{"compound": "MgBe2O3", "space_group": "Pca2_1", "method": "r2SCAN", "calculated band gap [eV]": 5.67}
{"compound": "La2(CN2)3", "space_group": "C2/m", "method": "r2SCAN+rVV10", "volume [Å³/atom]": 14.8}